Calculated properties

Q: What does r2SCAN meta-GGA give for ZrPd3Au2 in Cmmm ((001) in-plane biaxial strain of +2%, no out-of-plane cell relaxation)?
A: The lowest zone-center optical phonon frequency (negative if imaginary) is 69.55 cm^-1.

Task: estimate the r2SCAN+SOC result for Sc2Ag2AlIn in Pm.
Answer: D(E) averaged from about 0.4 eV below to about 0.4 eV above EF 0.637 states/eV per atom and mixing enthalpy with respect to P-6m2 ScAgIn and P-6m2 ScAgAl 12.29 meV atom⁻¹

Q: What does HSE06 hybrid DFT give for Mg2ZnAl in P63/mmc?
A: The D(E) averaged from about 0.2 eV below to about 0.2 eV above EF is 0.277 states/eV per atom.

Task: estimate the r2SCAN meta-GGA result for Ag2GeS2Te in Imm2.
Answer: formation enthalpy -0.24 eV per atom